{"compound": "a-InGaZnO4 surface at a coverage of 6.9 OH/nm²", "system": "gain peak (mostly the bend of OH bonded to Ga) in the infrared difference spectrum (after less before, reacting groups only, field normal to the surface, 20 cm-1 line width) of the step O-SnMe3* + H2O → O-SnMe2(OH)* + CH4 (earlier: SnMe4 binds at O-H and loses Me as CH4), 1.2 nm² cell", "method": "r2SCAN+rVV10", "remark": "not checked against measurements; one small patch, and a learned potential made the glass; the product may have lower forms", "IR intensity gain per cell, expressed as a single line of equal peak height [km/mol]": 10}
{"compound": "bare InP(110)", "system": "Zn atom (in C2H5Zn; bonded to C, and to P of the surface) of the adsorbed product of the step ZnEt2 → ZnEt* + Et*, coverage 0.68 per nm²", "method": "r2SCAN on r2SCAN+rVV10 geometries", "remark": "the product may have lower forms", "Bader atomic charge q(Zn) in the electronic ground state [e]": 0.66, "final-state Bader charge of Zn, including the core-hole charge [e]": 1.07, "core-hole-induced increase in the adsorbate's Bader electron count (overestimates CT)": 0.41}
{"compound": "CH3C(CH3)CH3(ads) → CH3C(CH2)CH3(ads) + H(ads) on tetragonal WSi2(112) (Si termination, Si precoverage 14.5 nm⁻²)", "system": "1.24 nm² cell", "method": "optB88-vdW//rev-vdW-DF2", "remark": "not checked against measurements; the surface itself rearranges; the layer rearranges into a lower form than its reference; an adsorbed state may be short-lived; the search may have missed a lower arrangement of the layer", "ΔE of reaction with adsorbates at infinite separation [eV]": -0.95}
{"compound": "bixbyite indium oxide", "space_group": "Ia-3", "system": "Cd(In) defect, charge +1, spin 1, on the In site with 6 O at a mean 2.19 Å, about C2 symmetry, nucleus: O with 1 Cd at 2.15 Å and 3 In at 2.18 to 2.21 Å, 2.84 Å from the atom with the most spin, mean of 2 alike", "method": "DD-PBE0 on HSE06 geometries", "remark": "a lower, rearranged state exists", "¹⁷O Fermi contact term [MHz]": -6.54, "A_dip(¹⁷O) (A∥ = A_iso + 2A_dip) [MHz]": -8.89, "eQV_zz/h at the ¹⁷O nucleus [MHz]": -2.29, "N↑ − N↓ in the atom's Voronoi cell [electrons]": 0.105}
{"compound": "the reaction CH3CH2OH* → CH2CH2OH* + H* on Ir(111) precovered with 1.9 hfac per nm²", "system": "1.61 nm² cell, hfac: hexafluoroacetylacetonate", "method": "harmonic transition-state theory on optB88-vdW//rev-vdW-DF2", "remark": "the same calculation in rev-vdW-DF2 missed its lab check on clean surfaces' barriers", "log₁₀ of the forward rate constant k_f (s⁻¹) at 200 °C": 5.1, "log₁₀ of the forward rate constant k_f (s⁻¹) at 300 °C": 6.4, "log₁₀ of the forward rate constant k_f (s⁻¹) at 400 °C": 7.3, "log10(k_rev/s⁻¹) at 300 °C, per site at unit coverages": 8.0}
{"compound": "HfO2 on In2O3 (both amorphous)", "system": "Hf atom (bonded to 5 O at 2.00 to 2.13 Å and 1 F at 2.35 Å; bonded to the added F; 3.3 Å into the amorphous HfO2 from the interface) at an O vacancy with added F (charge +1; 2.3 Å into the amorphous HfO2 from the interface) in a stack", "method": "HSE06", "remark": "one small model of the interface", "ground-state intrinsic atomic orbital (IAO) charge on the hafnium atom [e]": 1.58}
{"compound": "clean CoSi2(111) surface with Si–Co–Si trilayer termination", "system": "surface Si atom (bonded to 3 Co and 2 Si, and to I and Hf of the adsorbate; level with the adsorbate-free surface's top heavy atom; one of 2 alike) beside reacted HfI4 (split into HfI3 (on Co and Si) and I (on Co and Si)), coverage 0.91 per nm²", "method": "RPBE ΔSCF on r2SCAN+rVV10 geometries", "remark": "its lab check passed, but had no case like this; other products may be lower", "E_B(Si 2p3/2) (E_F = 0, calibrated to one experimental line) [eV]": 99.34, "ΔBE(Si 2p3/2) vs. the substrate peak [eV]": -0.16}
{"compound": "gas-phase ligand-exchange reaction NiCl2 + AlI3 → NiClI + AlClI2", "method": "PBE0-D3(BJ)//ωB97X-D3(BJ)", "remark": "not checked against measurements", "enthalpy change of the reaction at 298 K [kJ/mol]": -27.0}
{"compound": "w-aluminum nitride", "system": "Ga(Al)–Hf(Al), in its lowest form at each charge", "method": "DD-r2SCAN", "remark": "not checked against measurements", "algebraically smallest eigenvalue of P_ij, the elastic dipole tensor, in the -1 charge state with E_F at the valence-band edge (positive if the crystal expands) [eV]": 11.9, "elastic dipole tensor, middle principal component, q = -1, E_F at VBM, positive if the defect expands the lattice [eV]": 27.0, "highest principal component of the elastic dipole tensor, P_max (charge state -1, Fermi level at the valence band maximum, positive for expansion of the host) [eV]": 29.3}
{"compound": "diamond cubic silicon", "space_group": "Fd-3m", "system": "Sr(Si) defect, charge +1, 1 unpaired electron, Sr relaxed off the site, no free-carrier scattering, 1e20 defects/cm³", "method": "r2SCAN + T-matrix and Boltzmann transport", "remark": "this method missed its lab check on dopants that give free carriers; leaves out scattering by the defect's spin or reorientation; rough, as its spin state depends on the k-points; rough, as an atom is too loosely held to be harmonic", "mean phonon-defect scattering rate at 1 THz (force-constant perturbation only) [ns⁻¹]": 0.77, "mean phonon-defect scattering rate at 1.5 THz (force-constant perturbation only) [ns⁻¹]": 84, "mean phonon-defect scattering rate at 2 THz (force-constant perturbation only) [ns⁻¹]": 24, "mean phonon-defect scattering rate at 3 THz (force-constant perturbation only) [ns⁻¹]": 150, "mean phonon-defect scattering rate at 4 THz (force-constant perturbation only) [ns⁻¹]": 200, "mean phonon-defect scattering rate at 6 THz (force-constant perturbation only) [ns⁻¹]": 190}
{"compound": "La in place of Hf at the 180° domain wall on (010) in polar orthorhombic (Pca21) HfO2", "system": "with the tetragonal pattern reversed and the polar layers in register, which is locally Pbca, at +1% biaxial strain across the polar axis, charge -1, defect at (0, 0, 0) of the non-polar parent's cell, one defect per 53 Å² of wall, wall moving with oxygen crossing the cation plane", "method": "LDA on r2SCAN+rVV10 geometries", "remark": "not checked against measurements", "intrinsic domain-wall motion barrier (no defect) for the same wall area [eV]": 0.855}
{"compound": "cleavage of Si2Cl6* into SiCl2SiCl3* + Cl* on a tetragonal MoSi2(112) slab terminated by Si and pre-covered by 2.4 (CH3)3CN per nm²", "system": "1.65 nm² cell", "method": "harmonic transition-state theory on rev-vdW-DF2", "remark": "this method missed its lab check on clean surfaces' barriers; the barrier may be too low, as DFT didn't follow the whole path; may be too fast, as any rise to the separated fragments isn't counted", "log₁₀ of the forward rate constant k_f (s⁻¹) at 200 °C": 6.8, "log₁₀ of the forward rate constant k_f (s⁻¹) at 300 °C": 8.0, "log₁₀ of the forward rate constant k_f (s⁻¹) at 400 °C": 8.7, "log10(s_r) at 300 °C, with s_r the reactive sticking coefficient without blocking by the layer": -4.9}
{"compound": "CH3CHOH adsorbed on Ru(0001) precovered with 1.9 (Cp) per nm²", "system": "1.59 nm² cell", "method": "r2SCAN+rVV10//rev-vdW-DF2", "remark": "the same calculation in rev-vdW-DF2 missed its lab check on clean surfaces; the clean surface's cell may differ in width", "coverage-induced change in adsorption energy from the clean surface (positive if weaker) [eV]": 0.27}
{"compound": "Si2N2O", "space_group": "Cmc21", "system": "interstitial Cu, in the lowest form on its migration path", "method": "HSE06", "remark": "not checked against measurements", "relaxation volume of the defect with charge 0 [Å^3]": 5.8}
{"compound": "fluorite PtAl2(110) roughened by 0.5 monolayer of its own atoms on random lattice sites", "system": "mean of 2 samples, 148 Å² surface cell", "method": "r2SCAN", "remark": "not checked against measurements", "k∥-conserving fraction of electron reflection": 0.37, "interband share of electron reflection": 0.48}
{"compound": "amorphous oxide of Ga and Zn in the atomic ratio 1:2", "system": "O atom (neighbours Ga at 1.84 Å (which has 4 O), Zn at 1.89 Å (4 O), Ga at 1.90 Å (4 O); 2.04 Å from the defect) at an O vacancy (charge +2; the missing O was bonded to 1 Ga and 2 Zn; nearest metals Zn at 1.9 Å, Ga at 2.2 Å, Zn at 2.6 Å, Ga at 3.2 Å and Ga at 3.9 Å), 1 eV broadening, energy scale calibrated to ZnO's measured peak", "method": "r2SCAN with half a core hole", "remark": "such values missed their lab check; a learned potential made the glass; includes a lasting rearrangement of the glass", "oxygen K-edge XAS onset (0.25 Mb cross-section threshold) [eV]": 532.60, "spectral centroid E_c of the oxygen K-edge absorption in the range 528 to 548 eV [eV]": 539.02, "energy of the 1st of 3 peaks in the oxygen K-edge X-ray absorption spectrum [eV]": 535.5, "O K-edge XAS peak position (peak 2 of 3) [eV]": 537.6, "energy of the 3rd of 3 peaks in the O K-edge XAS spectrum [eV]": 546.7}
{"compound": "α-cristobalite SiO2(101) slab with single (Q3) silanols at a coverage of 4.9 nm⁻²", "system": "Cl atom (bonded to In; accepting 2 H bonds from O) of intact adsorbed InMe2Cl, coverage 0.61 per nm²", "method": "r2SCAN ΔSCF on r2SCAN+rVV10 geometries", "remark": "its lab check passed, but had no case like this", "Cl 2p3/2 BE (vs. E_vac of the adsorbate-free surface, one-point calibration to experiment) [eV]": 204.06}
{"compound": "Ge(100)-(2×1):H (one H on each dimer atom) with 3.1 H per nm² replaced by F", "system": "reaction H(surface) + 1/2 F2(g) → F(surface) + 1/2 H2(g), 1.28 nm² cell", "method": "rev-vdW-DF2//r2SCAN+rVV10", "remark": "r2SCAN+rVV10 missed its lab check on metals", "ΔE_r averaged over coverage from 0 to this value [eV]": -3.08}
{"compound": "clean gold (111) surface", "system": "ordered monolayer of the thiol C11H22S (R-SH → RS* + ½ H2, R = undec-10-enyl), 4.58 molecules per nm², 1 per cell", "method": "BEEF-vdW on rev-vdW-DF2 geometries", "remark": "this kind of calculation missed its lab check; without the metal adatoms that real thiolates bind; such changes were mostly too negative; without the herringbone reconstruction", "work function change upon coating [eV]": -1.02}
{"compound": "4H-silicon carbide", "system": "C(Si)–C(i), 4H polytype, charge +1, spin 1/2, on the quasi-cubic site of Si, about Cs symmetry, nucleus: C with 1 C at 1.47 Å and 3 Si at 1.92 to 2.04 Å, 2.41 Å from the atom with the most spin", "method": "HSE06", "isotropic ¹³C hyperfine coupling constant [MHz]": 32.4, "dipolar part of the ¹³C hyperfine interaction, (A∥ − A_iso)/2 [MHz]": 2.56, "N↑ − N↓ in the atom's Voronoi cell [electrons]": 0.022, "atomic s spin population ρ_s (PAW sphere) [electrons]": 0.005, "integrated p spin density inside the atomic PAW sphere [electrons]": 0.011}
{"compound": "Cl-covered GaN(0001) having three Cl atoms for each four uppermost Ga", "system": "etch step *GaCl + HF(g) → *GaCl-F + H (on 1 N) (HF splitting its H-F bond), at a site where one Ga atom starts bonded to N at 1.94, N at 1.95, N at 1.97, Cl at 2.17 Å, 1.05 nm² cell", "method": "rev-vdW-DF2//r2SCAN+rVV10", "remark": "not checked against measurements; a barrierless path may exist; a higher saddle may lie on the way; the polar slab has an unscreened field; the saddle covers only a later part of the step; the saddle covers only part of the step", "reverse activation barrier, E_a,rev [eV]": 0.54}
{"compound": "amorphous oxide of In and Ga in the atomic ratio 2:1", "system": "Ga atom (bonded to 5 O; 2.98 Å from the defect) at interstitial H (charge -1; as H on metal; nearest metals Ga at 1.6 Å, In at 2.1 Å, Ga at 3.0 Å, Ga at 3.1 Å and Ga at 3.4 Å)", "method": "HSE06 on r2SCAN geometries", "remark": "such values missed their lab check; a learned potential made the glass; usually not the lowest form at this charge", "NQCC C_Q for Ga-71 [MHz]": 11.5}
{"compound": "freestanding ZrO2 membrane with (101) faces and 8 cation layers, derived from the monoclinic P21/c polymorph", "system": "with 3 H2O taken up on each face per 42 Å² cell", "method": "r2SCAN+rVV10", "remark": "not checked against measurements", "mean metal–ligand bond distance ⟨d⟩ in metal layer 1 numbered from the surface and averaged over the two faces [Å]": 2.111, "mean metal–ligand bond distance ⟨d⟩ in metal layer 2 numbered from the surface and averaged over the two faces [Å]": 2.146, "mean metal–ligand bond distance ⟨d⟩ in metal layer 3 numbered from the surface and averaged over the two faces [Å]": 2.141, "mean metal–ligand bond distance ⟨d⟩ in metal layer 4 numbered from the surface and averaged over the two faces [Å]": 2.141}
{"compound": "ligand-exchange equilibrium [Fe(H2O)6]³⁺ + C6H12NO4⁻ ⇄ [Fe(C6H12NO4)(H2O)2]²⁺ + 4 H2O in aqueous medium", "system": "ligand, in any protonation state: bicinate", "method": "PBE0-D3(BJ)/SMD//B3LYP-D4 with 12 explicit outer waters", "remark": "the same calculation in ωB97M-V/SMD missed its lab check; the method's mean absolute error on like measurements is 3.3 log units", "decadic logarithm of the complexation constant at 25 °C": 14.8}
{"compound": "Ti (titanium)", "space_group": "P63/mmc", "system": "interstitial Li diffusion", "method": "RPBE on r2SCAN geometries", "remark": "not checked against measurements; a lower path may be missing", "transition-state solution energy of Li, highest saddle, vs. elemental bulk Li [eV]": 2.87}
{"compound": "amorphous oxide of Ga and Zn in the atomic ratio 1:1", "system": "O atom (neighbours Ga at 1.83 Å (which has 4 O), Zn at 1.96 Å (4 O), Zn at 2.10 Å (5 O), Zn at 2.19 Å (3 O); 2.8 Å from the defect) at interstitial H (charge -1; as H on metal; nearest metals Zn at 1.6 Å, Zn at 1.6 Å, Ga at 2.7 Å, Ga at 3.0 Å and Ga at 3.4 Å)", "method": "LAK on r2SCAN geometries", "remark": "such values missed their lab check; a learned potential made the glass; usually not the lowest form at this charge; includes a lasting rearrangement of the glass", "¹⁷O QCC (C_Q) [MHz]": 2.36, "electric-field-gradient (EFG) asymmetry η": 0.60}
{"compound": "corundum (alumina)", "system": "Hf(Al)–H(i), charge -2, atom: Al with 3 O at 1.79 to 1.84 Å, 2.1 Å from the defect", "method": "PBEsol ΔSCF on r2SCAN geometries", "remark": "such values missed their lab check, which had only other elements", "Al 2p core-level binding energy shift from the defect-free crystal [eV]": -2.43}
{"compound": "vitreous GeS2", "system": "reaction S-S + HCl → S-Cl + H-S of one molecule with one S-S bond, at one 2.06 Å bond picked for a low transition state, with the attacked S bonded to 1 S and 1 Ge, and the leaving S to 2 S at an angle of 107° to the bond", "method": "PBE0-D3(BJ) on r2SCAN+rVV10 geometries", "remark": "the same calculation in r2SCAN+rVV10 missed its lab check on reaction energies; a learned potential made the glass", "reaction energy relative to the gas-phase molecule and the pristine glass (negative = exothermic) [eV]": 0.92}
{"compound": "gas-phase oxidative addition Ru(cod)(CO)2 + CH3CH2I → Ru(C2H5)(cod)I(CO)2", "system": "cod: 1,5-cyclooctadiene", "method": "ωB97M-V//ωB97X-D3(BJ)", "Eckart transmission coefficient for the highest-energy transition state at 100 °C": 1.2, "Eckart transmission coefficient for the highest-energy transition state at 200 °C": 1.1, "Eckart transmission coefficient for the highest-energy transition state at 300 °C": 1.1, "Eckart transmission coefficient for the highest-energy transition state at 400 °C": 1.1}
{"compound": "ordered Sc0.125Al0.875N", "space_group": "Cm", "system": "Pb(Sc) defect, an ordered alloy, with the pure elements as reservoirs", "method": "rev-vdW-DF2 with HSE06 band edges", "remark": "not checked against measurements", "defect formation energy E^f for a mid-gap Fermi level [eV]": 6.12, "ground-state defect charge for E_F − E_V = E_g/2 [e]": 1}
{"compound": "B diffusion into the Si-terminated ZrSi2(021) surface", "system": "axes c < a < b, 1.6 B atoms/nm², from its most stable site up to 2.58 Å deep to that 2.58 to 5.16 Å deep", "method": "RPBE on rescaled rev-vdW-DF2 geometries", "remark": "not checked against measurements; metastable, as a structure with a displaced host atom lies lower; the saddle leads to a state with a displaced host atom", "overall activation barrier E_a (not ZPE-corrected) [eV]": 1.26}
{"compound": "Zr-doped wurtzite Al0.75Sc0.25N with Zr on 6.25% of cation sites and charge-compensating vacancies on 2.08% of cation sites", "system": "(0001) film at +2% biaxial strain, one quasi-random Al32Sc12Zr3N48 cell, lowest unconstrained path found for polarization reversal in 48 formula units", "method": "LDA", "remark": "not checked against measurements", "ferroelectric switching barrier [meV per formula unit]": 32.7}